With r²SCAN+rVV10, we obtain for PtS (R-3m) a density of 10.68 g/cc, an energy relative to competing phases of 206 meV per atom, a cohesive energy (E$_{coh}$) of 4.91 eV atom⁻¹ and a total DOS at the Fermi energy of 0.50 per eV per atom. In experiments on PtS (P42/mmc), the cohesive energy is 921 kJ/mol (heats of formation). In experiments on PtS (cooperite, P42/mmc), the density is 10.254 g/cm³ (X-ray).

Calculations on N2 O4 (P2$_1$/c) with r²SCAN+rVV10 yield a density of 2.09 g/cc, an energy relative to competing phases of -65 meV per atom and a cohesive energy (E$_{coh}$) of 3.70 eV atom⁻¹. In experiments on N2 O4 (solid, Im-3), the density is 1.979 g/cm³ (78 K).

Calculations on Mg1 Rh31 (Pm$\bar{3}$m) with DFT (r2SCAN) yield a density of 12.11 g/cc, an energy relative to competing phases of 13 meV per atom, a cohesive energy (E$_{coh}$) of 5.33 eV atom⁻¹ and a total DOS at the Fermi energy of 1.19 per eV per atom.

With hybrid DFT (HSE06), we obtain for La7BiTa8O8N16 (Fmm2) (no spin) a density of 9.40 g/cc.

With r²SCAN+U, we obtain for Fe2 Na3 O6 Tl1 (C2/m) a density of 5.75 g/cc and an energy relative to competing phases of 38 meV per atom.

Calculations on Ta5 W4 (I4/mmm) with r²SCAN+rVV10 yield a density of 17.97 g/cc, an energy relative to competing phases of 7 meV per atom, a cohesive energy (E$_{coh}$) of 8.46 eV atom⁻¹ and a total DOS at the Fermi energy of 0.77 per eV per atom.

Calculations on YAg2In (Fm-3m) with DFT (r2SCAN) yield a density of 8.29 g/cc, an energy relative to competing phases of -25 meV per atom, a cohesive energy (E$_{coh}$) of 3.47 eV atom⁻¹ and a total DOS at the Fermi energy of 0.34 per eV per atom.

With DFT (r2SCAN), we obtain for TiV2N3 (Immm) a density of 5.77 g/cc, a cohesive energy (E$_{coh}$) of 6.23 eV atom⁻¹ and a total DOS at the Fermi energy of 0.331 per eV per atom.

Calculations on Sr$_2$LuRuO$_6$ double perovskite with DFT (r2SCAN) yield a density of 6.81 g/cc, an energy relative to competing phases of -43 meV per atom and a cohesive energy (E$_{coh}$) of 5.87 eV atom⁻¹.

With r²SCAN+rVV10, we obtain for B1 Li1 Si1 (F$\bar{4}$3m) a density of 2.45 g/cc, an energy relative to competing phases of 30 meV per atom and a cohesive energy (E$_{coh}$) of 4.43 eV atom⁻¹.

With r²SCAN+rVV10, we obtain for As2 Hg1 O8 Zr1 (C2/m) a density of 5.18 g/cc, an energy relative to competing phases of 22 meV per atom and a cohesive energy (E$_{coh}$) of 4.80 eV atom⁻¹.

Calculations on Ca5 N6 Si2 (C2/m) with r²SCAN+rVV10 yield a density of 3.11 g/cc, an energy relative to competing phases of -32 meV per atom and a cohesive energy (E$_{coh}$) of 5.21 eV atom⁻¹.